Relaxed structures from a DFT study of these cases:
- a 2-atom Sb cluster on bare rutile TiO2(110)
- a single Sb adatom on bare rutile TiO2(110)
- a 3-atom Sb cluster on bare rutile TiO2(110)
- a 4-atom Sb cluster on bare rutile TiO2(110)
- a 5-atom Sb cluster on bare rutile TiO2(110)
- a 6-atom Sb cluster on bare rutile TiO2(110)

They can include metastable forms and reference structures, such as a clean host or a free molecule. Learned potentials proposed many of the starting structures, and made any amorphous part.

A slab (H12O78Sb4Ti36), relaxed in r2SCAN+rVV10 with the first 54 atoms held:
130
Lattice="10.9719 0 0 3.3121 10.4601 0 0 0 28.6" pbc="T T F"
H 0.693 0.504 2
H 3.074 2.247 2
H 5.455 3.991 2
H 7.836 5.734 2
H 10.216 7.477 2
H 12.597 9.221 2
H 6.2 1.511 2.433
O 2.484 1.582 2.391
O 4.865 3.325 2.391
H 8.581 3.255 2.433
H 10.962 4.998 2.433
O 7.245 5.068 2.391
H 2.371 6.741 2.433
O 9.626 6.812 2.391
H 4.751 8.485 2.433
O 12.007 8.555 2.391
H 7.132 10.228 2.433
O 3.415 10.298 2.391
O 6.676 0.872 3.001
O 9.057 2.615 3.001
O 11.438 4.358 3.001
O 2.846 6.102 3.001
O 5.227 7.845 3.001
O 7.608 9.588 3.001
Ti 0 0 4.27
Ti 5.486 0 4.27
O 9.032 0.152 4.27
O 4.321 1.591 4.27
Ti 2.381 1.743 4.27
Ti 7.867 1.743 4.27
O 11.413 1.895 4.27
O 6.701 3.335 4.27
Ti 4.761 3.487 4.27
Ti 10.247 3.487 4.27
O 2.821 3.639 4.27
O 9.082 5.078 4.27
Ti 1.656 5.23 4.27
Ti 7.142 5.23 4.27
O 5.202 5.382 4.27
O 11.463 6.822 4.27
Ti 4.037 6.973 4.27
Ti 9.523 6.973 4.27
O 7.583 7.125 4.27
O 2.871 8.565 4.27
Ti 6.417 8.717 4.27
Ti 11.903 8.717 4.27
O 9.964 8.869 4.27
O 5.252 10.308 4.27
O 6.676 0.872 5.538
O 9.057 2.615 5.538
O 11.438 4.358 5.538
O 2.846 6.102 5.538
O 5.227 7.845 5.538
O 7.608 9.588 5.538
O 2.416 1.739 6.29
O 4.806 3.479 6.303
O 7.152 5.197 6.305
O 9.533 6.95 6.291
O 11.924 8.706 6.293
O 3.333 10.45 6.293
Ti 1.264 0.873 7.418
Ti 10.712 7.783 7.415
O 8.645 0.692 7.545
O 11.03 2.444 7.534
Ti 3.699 2.636 7.51
O 2.426 4.198 7.53
O 4.798 5.945 7.536
Ti 8.287 6 7.514
O 11.887 6.256 7.546
O 7.179 7.678 7.53
O 3.291 8.003 7.538
O 9.567 9.407 7.535
Ti 13.142 9.543 7.461
O 5.673 9.739 7.545
O 4.748 1.009 7.566
O 7.139 2.749 7.591
Ti 5.997 4.312 7.636
Ti 11.459 4.33 7.633
O 9.518 4.503 7.568
Ti 2.879 6.057 7.588
Ti 5.273 7.818 7.587
Ti 7.644 9.569 7.632
Ti 6.72 0.833 7.671
Ti 9.091 2.576 7.673
O 2.382 1.733 8.822
O 4.76 3.479 8.835
O 7.162 5.239 8.838
O 9.546 6.983 8.824
O 11.922 8.709 8.829
O 3.33 10.452 8.828
O 6.71 0.807 9.538
O 9.12 2.572 9.538
O 11.481 4.338 9.526
O 2.864 6.103 9.517
O 5.233 7.834 9.517
O 7.623 9.545 9.525
Ti 2.41 1.732 10.604
Ti 9.554 6.973 10.603
Ti 11.947 8.691 10.611
Ti 3.346 10.425 10.612
Ti 4.093 6.915 10.725
O 4.291 1.559 10.905
O 6.719 3.321 10.868
Ti 4.803 3.455 10.93
O 2.833 3.573 10.931
O 9.137 5.108 10.91
Ti 7.223 5.206 10.934
Ti 12.577 5.155 10.921
O 5.227 5.352 10.877
O 11.475 6.838 10.937
O 7.656 7.099 10.938
O 2.882 8.567 10.925
Ti 6.516 8.761 10.923
O 5.247 10.31 10.941
O 9.093 0.086 10.975
Ti 7.902 1.712 10.986
O 11.46 1.825 10.976
Ti 10.264 3.423 11.002
O 10.029 8.815 10.971
Ti 8.861 10.454 11
O 6.691 0.873 12.082
O 9.064 2.613 12.082
O 11.477 4.346 12.073
O 2.893 6.086 12.081
O 5.241 7.8 12.081
O 7.623 9.556 12.073
Sb 4.884 3.393 13.777
Sb 7.187 5.075 13.776
Sb 3.196 5.662 14.053
Sb 5.551 7.381 14.053

A slab (H12O78Sb4Ti36), relaxed in r2SCAN+rVV10 with the first 54 atoms held:
130
Lattice="10.9719 0 0 3.3121 10.4601 0 0 0 28.6" pbc="T T F"
H 0.693 0.504 2
H 3.074 2.247 2
H 5.455 3.991 2
H 7.836 5.734 2
H 10.216 7.477 2
H 12.597 9.221 2
H 6.2 1.511 2.433
O 2.484 1.582 2.391
O 4.865 3.325 2.391
H 8.581 3.255 2.433
H 10.962 4.998 2.433
O 7.245 5.068 2.391
H 2.371 6.741 2.433
O 9.626 6.812 2.391
H 4.751 8.485 2.433
O 12.007 8.555 2.391
H 7.132 10.228 2.433
O 3.415 10.298 2.391
O 6.676 0.872 3.001
O 9.057 2.615 3.001
O 11.438 4.358 3.001
O 2.846 6.102 3.001
O 5.227 7.845 3.001
O 7.608 9.588 3.001
Ti 0 0 4.27
Ti 5.486 0 4.27
O 9.032 0.152 4.27
O 4.321 1.591 4.27
Ti 2.381 1.743 4.27
Ti 7.867 1.743 4.27
O 11.413 1.895 4.27
O 6.701 3.335 4.27
Ti 4.761 3.487 4.27
Ti 10.247 3.487 4.27
O 2.821 3.639 4.27
O 9.082 5.078 4.27
Ti 1.656 5.23 4.27
Ti 7.142 5.23 4.27
O 5.202 5.382 4.27
O 11.463 6.822 4.27
Ti 4.037 6.973 4.27
Ti 9.523 6.973 4.27
O 7.583 7.125 4.27
O 2.871 8.565 4.27
Ti 6.417 8.717 4.27
Ti 11.903 8.717 4.27
O 9.964 8.869 4.27
O 5.252 10.308 4.27
O 6.676 0.872 5.538
O 9.057 2.615 5.538
O 11.438 4.358 5.538
O 2.846 6.102 5.538
O 5.227 7.845 5.538
O 7.608 9.588 5.538
O 0.032 0.009 6.302
O 2.379 1.728 6.303
O 4.767 3.468 6.291
O 7.162 5.218 6.293
O 9.544 6.962 6.293
O 11.935 8.717 6.29
Ti 5.935 4.317 7.42
Ti 10.774 7.861 7.421
O 4.745 1.012 7.546
Ti 3.499 2.555 7.509
O 7.114 2.767 7.546
O 4.81 5.931 7.531
Ti 8.35 6.095 7.46
O 11.89 6.265 7.546
O 7.193 7.668 7.522
O 3.306 7.993 7.545
O 9.569 9.416 7.53
Ti 13.19 9.65 7.506
O 8.628 0.708 7.554
Ti 1.207 0.867 7.64
Ti 6.691 0.866 7.632
O 11.007 2.461 7.579
O 2.424 4.2 7.555
O 9.499 4.52 7.556
Ti 2.858 6.094 7.633
Ti 5.235 7.833 7.588
Ti 7.627 9.586 7.588
O 5.686 9.727 7.553
Ti 9.071 2.611 7.672
Ti 11.447 4.353 7.672
O 2.412 1.738 8.838
O 4.792 3.486 8.823
O 7.155 5.228 8.828
O 9.534 6.971 8.828
O 11.908 8.698 8.823
O 3.322 10.438 8.838
O 6.671 0.859 9.525
O 9.034 2.627 9.538
O 11.444 4.391 9.538
O 2.871 6.111 9.526
O 5.264 7.822 9.518
O 7.63 9.554 9.518
Ti 4.78 3.479 10.604
Ti 7.147 5.248 10.613
Ti 9.517 6.982 10.613
Ti 11.918 8.705 10.604
Ti 6.397 8.759 10.728
Ti 5.579 0.048 10.923
Ti 10.949 0.01 10.929
O 9.017 0.099 10.914
O 4.345 1.635 10.927
Ti 2.391 1.773 10.931
O 11.431 1.883 10.877
O 2.89 3.646 10.914
O 5.246 5.354 10.949
Ti 3.976 6.909 10.924
O 7.613 7.098 10.933
O 2.835 8.564 10.927
O 9.989 8.827 10.949
O 5.259 10.311 10.868
Ti 7.894 1.78 11
O 6.693 3.38 10.966
Ti 10.25 3.496 10.986
O 9.06 5.12 10.969
Ti 12.599 5.223 11
O 11.435 6.851 10.965
O 6.672 0.864 12.072
O 9.085 2.597 12.08
O 11.459 4.335 12.08
O 2.867 6.113 12.072
O 5.248 7.866 12.081
O 7.593 9.583 12.08
Sb 10.959 0.119 13.776
Sb 2.285 1.806 13.779
Sb 4.943 8.281 14.056
Sb 7.293 10.005 14.054

A slab (H12O78Sb4Ti36), relaxed in r2SCAN+rVV10 with the first 54 atoms held:
130
Lattice="10.9719 0 0 3.3121 10.4601 0 0 0 28.6" pbc="T T F"
H 0.693 0.504 2
H 3.074 2.247 2
H 5.455 3.991 2
H 7.836 5.734 2
H 10.216 7.477 2
H 12.597 9.221 2
H 6.2 1.511 2.433
O 2.484 1.582 2.391
O 4.865 3.325 2.391
H 8.581 3.255 2.433
H 10.962 4.998 2.433
O 7.245 5.068 2.391
H 2.371 6.741 2.433
O 9.626 6.812 2.391
H 4.751 8.485 2.433
O 12.007 8.555 2.391
H 7.132 10.228 2.433
O 3.415 10.298 2.391
O 6.676 0.872 3.001
O 9.057 2.615 3.001
O 11.438 4.358 3.001
O 2.846 6.102 3.001
O 5.227 7.845 3.001
O 7.608 9.588 3.001
Ti 0 0 4.27
Ti 5.486 0 4.27
O 9.032 0.152 4.27
O 4.321 1.591 4.27
Ti 2.381 1.743 4.27
Ti 7.867 1.743 4.27
O 11.413 1.895 4.27
O 6.701 3.335 4.27
Ti 4.761 3.487 4.27
Ti 10.247 3.487 4.27
O 2.821 3.639 4.27
O 9.082 5.078 4.27
Ti 1.656 5.23 4.27
Ti 7.142 5.23 4.27
O 5.202 5.382 4.27
O 11.463 6.822 4.27
Ti 4.037 6.973 4.27
Ti 9.523 6.973 4.27
O 7.583 7.125 4.27
O 2.871 8.565 4.27
Ti 6.417 8.717 4.27
Ti 11.903 8.717 4.27
O 9.964 8.869 4.27
O 5.252 10.308 4.27
O 6.676 0.872 5.538
O 9.057 2.615 5.538
O 11.438 4.358 5.538
O 2.846 6.102 5.538
O 5.227 7.845 5.538
O 7.608 9.588 5.538
O 2.399 1.729 6.305
O 4.783 3.475 6.306
O 7.162 5.217 6.307
O 9.546 6.962 6.305
O 11.929 8.707 6.31
O 3.329 10.444 6.31
Ti 1.222 0.827 7.47
Ti 3.607 2.574 7.46
O 2.432 4.178 7.549
Ti 5.992 4.32 7.468
O 4.814 5.922 7.549
Ti 8.377 6.067 7.461
O 7.197 7.666 7.548
Ti 10.762 7.813 7.469
Ti 13.135 9.55 7.492
O 8.643 0.694 7.559
O 4.738 1.029 7.559
O 11.023 2.438 7.552
O 7.12 2.774 7.56
O 9.502 4.517 7.561
O 11.883 6.258 7.564
O 3.292 8.002 7.574
O 9.575 9.411 7.55
O 5.672 9.745 7.564
Ti 6.707 0.839 7.681
Ti 9.09 2.583 7.684
Ti 11.47 4.325 7.686
Ti 2.88 6.066 7.685
Ti 5.261 7.81 7.685
Ti 7.64 9.555 7.683
O 0.022 0.002 8.847
O 2.398 1.743 8.839
O 4.775 3.481 8.845
O 7.157 5.224 8.845
O 9.534 6.965 8.841
O 11.907 8.706 8.847
O 6.687 0.861 9.527
O 9.074 2.608 9.529
O 11.459 4.339 9.533
O 2.873 6.065 9.53
O 5.265 7.813 9.528
O 7.633 9.568 9.529
Ti 2.397 1.733 10.631
Ti 4.777 3.475 10.638
Ti 7.163 5.218 10.638
Ti 9.54 6.963 10.633
Ti 11.926 8.703 10.661
Ti 3.33 10.44 10.664
O 9.077 0.106 10.911
O 11.445 6.839 10.949
O 2.869 8.577 10.878
O 5.26 10.339 10.931
O 4.313 1.622 10.963
Ti 7.883 1.736 11
O 11.469 1.849 10.958
O 6.691 3.362 10.965
Ti 10.268 3.475 11.015
O 2.874 3.589 10.975
O 9.069 5.102 10.964
Ti 1.676 5.217 11.015
O 5.252 5.328 10.977
Ti 4.061 6.954 11.005
O 7.629 7.069 10.974
Ti 6.44 8.704 11.01
O 10 8.811 10.953
Ti 8.815 10.45 11.008
O 6.706 0.85 12.075
O 9.079 2.588 12.08
O 11.455 4.345 12.083
O 2.855 6.11 12.079
O 5.228 7.854 12.078
O 7.625 9.579 12.08
Sb 11.972 8.993 14.024
Sb 3.506 10.354 14.019
Sb 8.974 0.936 15.424
Sb 13.593 8.992 16.307

A slab (H12O78Sb4Ti36), relaxed in r2SCAN+rVV10 with the first 54 atoms held:
130
Lattice="10.9719 0 0 3.3121 10.4601 0 0 0 28.6" pbc="T T F"
H 0.693 0.504 2
H 3.074 2.247 2
H 5.455 3.991 2
H 7.836 5.734 2
H 10.216 7.477 2
H 12.597 9.221 2
H 6.2 1.511 2.433
O 2.484 1.582 2.391
O 4.865 3.325 2.391
H 8.581 3.255 2.433
H 10.962 4.998 2.433
O 7.245 5.068 2.391
H 2.371 6.741 2.433
O 9.626 6.812 2.391
H 4.751 8.485 2.433
O 12.007 8.555 2.391
H 7.132 10.228 2.433
O 3.415 10.298 2.391
O 6.676 0.872 3.001
O 9.057 2.615 3.001
O 11.438 4.358 3.001
O 2.846 6.102 3.001
O 5.227 7.845 3.001
O 7.608 9.588 3.001
Ti 0 0 4.27
Ti 5.486 0 4.27
O 9.032 0.152 4.27
O 4.321 1.591 4.27
Ti 2.381 1.743 4.27
Ti 7.867 1.743 4.27
O 11.413 1.895 4.27
O 6.701 3.335 4.27
Ti 4.761 3.487 4.27
Ti 10.247 3.487 4.27
O 2.821 3.639 4.27
O 9.082 5.078 4.27
Ti 1.656 5.23 4.27
Ti 7.142 5.23 4.27
O 5.202 5.382 4.27
O 11.463 6.822 4.27
Ti 4.037 6.973 4.27
Ti 9.523 6.973 4.27
O 7.583 7.125 4.27
O 2.871 8.565 4.27
Ti 6.417 8.717 4.27
Ti 11.903 8.717 4.27
O 9.964 8.869 4.27
O 5.252 10.308 4.27
O 6.676 0.872 5.538
O 9.057 2.615 5.538
O 11.438 4.358 5.538
O 2.846 6.102 5.538
O 5.227 7.845 5.538
O 7.608 9.588 5.538
O 2.398 1.726 6.31
O 4.781 3.472 6.305
O 7.164 5.217 6.306
O 9.544 6.96 6.306
O 11.928 8.705 6.306
O 3.338 10.449 6.311
O 8.644 0.693 7.549
Ti 1.226 0.842 7.491
Ti 3.597 2.58 7.47
Ti 5.983 4.325 7.461
O 4.813 5.92 7.547
Ti 8.368 6.071 7.467
O 7.196 7.664 7.547
Ti 10.753 7.818 7.461
O 9.578 9.409 7.545
Ti 13.139 9.563 7.471
O 4.741 1.028 7.567
O 11.024 2.437 7.556
O 7.12 2.773 7.562
O 2.433 4.18 7.55
O 9.502 4.517 7.563
O 11.883 6.26 7.564
O 3.292 8.002 7.569
O 5.672 9.744 7.577
Ti 6.704 0.844 7.681
Ti 9.085 2.586 7.68
Ti 11.466 4.333 7.685
Ti 2.875 6.074 7.688
Ti 5.258 7.815 7.685
Ti 7.638 9.56 7.684
O 2.401 1.747 8.848
O 4.778 3.485 8.841
O 7.156 5.224 8.844
O 9.539 6.967 8.844
O 11.915 8.708 8.842
O 3.316 10.452 8.85
O 6.702 0.85 9.528
O 9.073 2.601 9.526
O 11.459 4.348 9.53
O 2.867 6.08 9.534
O 5.254 7.807 9.529
O 7.647 9.556 9.527
Ti 4.78 3.471 10.634
Ti 7.158 5.218 10.637
Ti 9.546 6.958 10.637
Ti 11.923 8.707 10.634
Ti 2.398 1.727 10.661
Ti 3.34 10.442 10.665
O 4.328 1.619 10.932
O 11.463 1.847 10.929
O 2.857 8.582 10.949
O 5.254 10.318 10.874
O 9.07 0.094 10.955
Ti 7.883 1.729 11.006
O 6.694 3.362 10.958
Ti 10.262 3.476 10.997
O 2.877 3.59 10.963
O 9.073 5.103 10.96
Ti 1.677 5.217 11.018
O 5.255 5.33 10.977
O 11.451 6.844 10.962
Ti 4.059 6.957 11.016
O 7.634 7.07 10.974
Ti 6.442 8.696 11.003
O 10.012 8.811 10.976
Ti 8.824 10.442 11.007
O 6.694 0.861 12.078
O 9.083 2.596 12.072
O 11.454 4.336 12.08
O 2.862 6.092 12.084
O 5.238 7.851 12.077
O 7.615 9.589 12.075
Sb 10.913 0.304 14.046
Sb 2.58 1.389 14.05
Sb 11.404 2.818 15.18
Sb 1.425 0.441 16.426

A slab (H12O78Sb4Ti36), relaxed in PBEsol with the first 54 atoms held:
130
Lattice="10.9719 0 0 3.3121 10.4601 0 0 0 28.6" pbc="T T F"
H 0.693 0.504 2
H 3.074 2.247 2
H 5.455 3.991 2
H 7.836 5.734 2
H 10.216 7.477 2
H 12.597 9.221 2
H 6.2 1.511 2.433
O 2.484 1.582 2.391
O 4.865 3.325 2.391
H 8.581 3.255 2.433
H 10.962 4.998 2.433
O 7.245 5.068 2.391
H 2.371 6.741 2.433
O 9.626 6.812 2.391
H 4.751 8.485 2.433
O 12.007 8.555 2.391
H 7.132 10.228 2.433
O 3.415 10.298 2.391
O 6.676 0.872 3.001
O 9.057 2.615 3.001
O 11.438 4.358 3.001
O 2.846 6.102 3.001
O 5.227 7.845 3.001
O 7.608 9.588 3.001
Ti 0 0 4.27
Ti 5.486 0 4.27
O 9.032 0.152 4.27
O 4.321 1.591 4.27
Ti 2.381 1.743 4.27
Ti 7.867 1.743 4.27
O 11.413 1.895 4.27
O 6.701 3.335 4.27
Ti 4.761 3.487 4.27
Ti 10.247 3.487 4.27
O 2.821 3.639 4.27
O 9.082 5.078 4.27
Ti 1.656 5.23 4.27
Ti 7.142 5.23 4.27
O 5.202 5.382 4.27
O 11.463 6.822 4.27
Ti 4.037 6.973 4.27
Ti 9.523 6.973 4.27
O 7.583 7.125 4.27
O 2.871 8.565 4.27
Ti 6.417 8.717 4.27
Ti 11.903 8.717 4.27
O 9.964 8.869 4.27
O 5.252 10.308 4.27
O 6.676 0.872 5.538
O 9.057 2.615 5.538
O 11.438 4.358 5.538
O 2.846 6.102 5.538
O 5.227 7.845 5.538
O 7.608 9.588 5.538
O 0.032 0.012 6.307
O 2.378 1.729 6.308
O 4.765 3.467 6.296
O 7.162 5.219 6.297
O 9.544 6.963 6.297
O 11.938 8.72 6.295
Ti 5.941 4.31 7.422
Ti 10.78 7.855 7.421
O 4.745 1.014 7.544
Ti 3.503 2.555 7.511
O 7.115 2.769 7.545
O 4.808 5.934 7.534
Ti 8.356 6.089 7.461
O 11.888 6.265 7.545
O 7.191 7.672 7.525
O 3.305 7.995 7.545
O 9.568 9.419 7.533
Ti 13.19 9.65 7.511
O 5.684 9.73 7.549
O 8.628 0.71 7.558
Ti 1.216 0.855 7.628
Ti 6.688 0.864 7.633
O 11.006 2.463 7.582
O 2.423 4.202 7.559
O 9.499 4.521 7.556
Ti 2.861 6.097 7.633
Ti 5.238 7.827 7.593
Ti 7.632 9.58 7.593
Ti 9.075 2.607 7.673
Ti 11.452 4.347 7.673
O 2.413 1.734 8.845
O 4.792 3.487 8.827
O 7.153 5.23 8.829
O 9.534 6.973 8.829
O 11.909 8.699 8.826
O 3.327 10.438 8.844
O 6.666 0.863 9.526
O 9.032 2.627 9.539
O 11.446 4.394 9.54
O 2.869 6.118 9.527
O 5.26 7.83 9.52
O 7.624 9.562 9.519
Ti 4.785 3.483 10.609
Ti 7.142 5.263 10.612
Ti 9.506 6.994 10.612
Ti 11.914 8.705 10.608
Ti 6.379 8.783 10.735
Ti 10.936 0.022 10.906
Ti 5.574 0.054 10.924
O 9.011 0.101 10.924
O 4.34 1.643 10.941
Ti 2.386 1.797 10.903
O 11.427 1.89 10.887
O 2.891 3.653 10.925
Ti 3.972 6.916 10.924
O 7.611 7.101 10.931
O 2.83 8.572 10.94
O 5.252 10.323 10.885
Ti 7.888 1.789 10.997
O 6.692 3.387 10.976
Ti 10.241 3.511 10.987
O 9.057 5.126 10.976
Ti 12.591 5.236 10.998
O 5.244 5.358 10.953
O 11.429 6.856 10.976
O 9.987 8.832 10.953
O 6.671 0.871 12.07
O 9.082 2.6 12.079
O 11.457 4.34 12.079
O 2.862 6.117 12.07
O 5.249 7.866 12.081
O 7.595 9.583 12.081
Sb 10.95 0.136 13.757
Sb 2.263 1.81 13.754
Sb 4.922 8.313 14.058
Sb 7.267 10.033 14.058

A slab (H12O78Sb4Ti36), relaxed in rev-vdW-DF2 with the first 54 atoms held:
130
Lattice="10.9719 0 0 3.3121 10.4601 0 0 0 28.6" pbc="T T F"
H 0.693 0.504 2
H 3.074 2.247 2
H 5.455 3.991 2
H 7.836 5.734 2
H 10.216 7.477 2
H 12.597 9.221 2
H 6.2 1.511 2.433
O 2.484 1.582 2.391
O 4.865 3.325 2.391
H 8.581 3.255 2.433
H 10.962 4.998 2.433
O 7.245 5.068 2.391
H 2.371 6.741 2.433
O 9.626 6.812 2.391
H 4.751 8.485 2.433
O 12.007 8.555 2.391
H 7.132 10.228 2.433
O 3.415 10.298 2.391
O 6.676 0.872 3.001
O 9.057 2.615 3.001
O 11.438 4.358 3.001
O 2.846 6.102 3.001
O 5.227 7.845 3.001
O 7.608 9.588 3.001
Ti 0 0 4.27
Ti 5.486 0 4.27
O 9.032 0.152 4.27
O 4.321 1.591 4.27
Ti 2.381 1.743 4.27
Ti 7.867 1.743 4.27
O 11.413 1.895 4.27
O 6.701 3.335 4.27
Ti 4.761 3.487 4.27
Ti 10.247 3.487 4.27
O 2.821 3.639 4.27
O 9.082 5.078 4.27
Ti 1.656 5.23 4.27
Ti 7.142 5.23 4.27
O 5.202 5.382 4.27
O 11.463 6.822 4.27
Ti 4.037 6.973 4.27
Ti 9.523 6.973 4.27
O 7.583 7.125 4.27
O 2.871 8.565 4.27
Ti 6.417 8.717 4.27
Ti 11.903 8.717 4.27
O 9.964 8.869 4.27
O 5.252 10.308 4.27
O 6.676 0.872 5.538
O 9.057 2.615 5.538
O 11.438 4.358 5.538
O 2.846 6.102 5.538
O 5.227 7.845 5.538
O 7.608 9.588 5.538
O 0.032 0.013 6.321
O 2.376 1.73 6.321
O 4.766 3.467 6.309
O 7.164 5.217 6.311
O 9.546 6.961 6.311
O 11.938 8.719 6.309
Ti 5.921 4.336 7.442
Ti 10.762 7.882 7.442
Ti 3.485 2.573 7.531
Ti 8.337 6.114 7.482
O 7.193 7.669 7.546
Ti 13.18 9.671 7.53
O 8.628 0.709 7.581
O 4.747 1.014 7.566
O 11.007 2.462 7.606
O 7.116 2.768 7.572
O 2.424 4.201 7.581
O 9.5 4.519 7.583
O 4.81 5.932 7.556
O 11.889 6.263 7.572
Ti 5.224 7.848 7.616
O 3.304 7.993 7.566
O 9.569 9.416 7.555
Ti 7.617 9.602 7.615
O 5.686 9.728 7.567
Ti 1.194 0.887 7.663
Ti 6.682 0.881 7.664
Ti 9.061 2.626 7.708
Ti 11.437 4.367 7.708
Ti 2.847 6.108 7.665
O 2.413 1.735 8.878
O 4.792 3.485 8.862
O 7.155 5.228 8.867
O 9.535 6.971 8.867
O 11.91 8.697 8.862
O 3.327 10.438 8.878
O 6.668 0.863 9.567
O 9.033 2.629 9.584
O 11.443 4.394 9.584
O 2.869 6.116 9.567
O 5.259 7.83 9.554
O 7.624 9.561 9.554
Ti 4.78 3.481 10.649
Ti 11.916 8.705 10.649
Ti 7.146 5.252 10.657
Ti 9.514 6.985 10.658
Ti 6.395 8.762 10.778
O 11.427 1.89 10.936
O 5.256 10.318 10.939
Ti 5.577 0.049 10.976
Ti 10.945 0.014 10.971
O 9.011 0.102 10.973
O 4.342 1.636 10.988
Ti 2.389 1.779 10.973
O 6.693 3.382 11.027
Ti 10.247 3.503 11.045
O 2.888 3.653 10.973
O 9.059 5.123 11.03
O 5.243 5.358 11.001
Ti 3.977 6.913 10.976
O 11.433 6.853 11.027
O 7.609 7.104 10.983
O 2.836 8.567 10.988
O 9.987 8.832 11.002
Ti 7.891 1.784 11.058
Ti 12.598 5.228 11.058
O 6.669 0.866 12.139
O 2.867 6.117 12.139
O 5.251 7.865 12.142
O 7.594 9.58 12.141
O 9.085 2.597 12.152
O 11.46 4.336 12.151
Sb 10.943 0.121 13.836
Sb 2.289 1.816 13.837
Sb 4.935 8.267 14.141
Sb 7.308 10.001 14.141

A slab (H12O78Sb4Ti36), relaxed in PBEsol with the first 54 atoms held:
130
Lattice="10.9719 0 0 3.3121 10.4601 0 0 0 28.6" pbc="T T F"
H 0.693 0.504 2
H 3.074 2.247 2
H 5.455 3.991 2
H 7.836 5.734 2
H 10.216 7.477 2
H 12.597 9.221 2
H 6.2 1.511 2.433
O 2.484 1.582 2.391
O 4.865 3.325 2.391
H 8.581 3.255 2.433
H 10.962 4.998 2.433
O 7.245 5.068 2.391
H 2.371 6.741 2.433
O 9.626 6.812 2.391
H 4.751 8.485 2.433
O 12.007 8.555 2.391
H 7.132 10.228 2.433
O 3.415 10.298 2.391
O 6.676 0.872 3.001
O 9.057 2.615 3.001
O 11.438 4.358 3.001
O 2.846 6.102 3.001
O 5.227 7.845 3.001
O 7.608 9.588 3.001
Ti 0 0 4.27
Ti 5.486 0 4.27
O 9.032 0.152 4.27
O 4.321 1.591 4.27
Ti 2.381 1.743 4.27
Ti 7.867 1.743 4.27
O 11.413 1.895 4.27
O 6.701 3.335 4.27
Ti 4.761 3.487 4.27
Ti 10.247 3.487 4.27
O 2.821 3.639 4.27
O 9.082 5.078 4.27
Ti 1.656 5.23 4.27
Ti 7.142 5.23 4.27
O 5.202 5.382 4.27
O 11.463 6.822 4.27
Ti 4.037 6.973 4.27
Ti 9.523 6.973 4.27
O 7.583 7.125 4.27
O 2.871 8.565 4.27
Ti 6.417 8.717 4.27
Ti 11.903 8.717 4.27
O 9.964 8.869 4.27
O 5.252 10.308 4.27
O 6.676 0.872 5.538
O 9.057 2.615 5.538
O 11.438 4.358 5.538
O 2.846 6.102 5.538
O 5.227 7.845 5.538
O 7.608 9.588 5.538
O 2.401 1.728 6.31
O 4.785 3.475 6.311
O 7.164 5.217 6.311
O 9.547 6.962 6.31
O 11.931 8.707 6.315
O 3.33 10.443 6.315
Ti 1.24 0.805 7.472
Ti 3.625 2.552 7.462
Ti 6.01 4.299 7.47
Ti 8.395 6.045 7.463
O 7.197 7.668 7.549
Ti 10.78 7.792 7.471
Ti 13.153 9.529 7.494
O 8.643 0.695 7.561
O 4.742 1.026 7.559
O 11.024 2.439 7.554
O 7.123 2.771 7.56
O 2.432 4.179 7.551
O 9.505 4.514 7.56
O 4.814 5.923 7.551
O 11.886 6.255 7.564
O 3.295 7.999 7.573
O 9.575 9.412 7.552
O 5.675 9.742 7.564
Ti 6.721 0.822 7.683
Ti 9.103 2.566 7.686
Ti 11.484 4.308 7.688
Ti 2.893 6.049 7.687
Ti 5.275 7.793 7.687
Ti 7.654 9.538 7.685
O 0.024 0.001 8.85
O 2.4 1.742 8.841
O 4.777 3.48 8.847
O 7.159 5.223 8.847
O 9.536 6.964 8.843
O 11.909 8.705 8.85
O 6.689 0.859 9.528
O 9.077 2.607 9.53
O 11.461 4.337 9.534
O 2.875 6.063 9.531
O 5.267 7.811 9.529
O 7.635 9.566 9.53
Ti 2.398 1.734 10.633
Ti 4.779 3.476 10.64
Ti 7.165 5.218 10.64
Ti 9.542 6.964 10.635
Ti 11.927 8.704 10.663
Ti 3.331 10.441 10.665
O 9.08 0.106 10.919
O 2.87 8.578 10.886
O 5.261 10.34 10.94
O 4.315 1.623 10.971
Ti 7.886 1.738 10.998
O 11.472 1.848 10.966
O 6.692 3.363 10.973
Ti 10.271 3.476 11.014
O 2.876 3.588 10.982
O 9.07 5.103 10.972
Ti 1.678 5.219 11.014
O 5.255 5.328 10.984
O 11.446 6.84 10.958
Ti 4.063 6.956 11.004
O 7.631 7.068 10.982
Ti 6.443 8.705 11.009
O 10.003 8.811 10.961
Ti 8.817 10.452 11.007
O 6.709 0.85 12.073
O 9.082 2.588 12.077
O 11.457 4.345 12.08
O 2.857 6.11 12.076
O 5.231 7.854 12.075
O 7.627 9.58 12.077
Sb 11.974 8.993 14.022
Sb 3.509 10.354 14.016
Sb 8.976 0.936 15.421
Sb 13.596 8.993 16.304
